Crystal  Space group  Case  Theory  Result
NiCoGeSi  P2₁/m, monoclinic  -  SevenNet-l3i5 (machine-learned potential)  lowest Γ-point phonon frequency excluding acoustic modes (imaginary reported as negative) 112.8 cm-1
hexagonal WC  -  Se_C defect, -3% biaxial strain in the (0001) plane, 1/18 doping  LDA  near-Fermi-level density of states (DOS, window half-width ≈ 0.4 eV) 0.116 states/eV per atom
Cr₂CdSe₄  I4₁/amd, tetragonal  Pb_Cr defect, substitution level 1/8  LDA  calculated energy of the lowest unoccupied state relative to the highest occupied state 0.000 eV
ordered HfS₀.₅Se₁.₅  Pm, monoclinic  sheet, layer number N = 1  r2SCAN+D3(BJ)  mh* (harmonic average over directions) 0.208 m₀